Calculated properties

Ni₃InSnSe₂ in R-3m was studied in DFT (r2SCAN), where its unit cell dimension a equals 5.441 Å and its unit-cell parameter c equals 13.98 Å.
CdSiPAs in Cc was studied in DFT-PBEsol, where its E_form equals -0.15 eV atom⁻¹.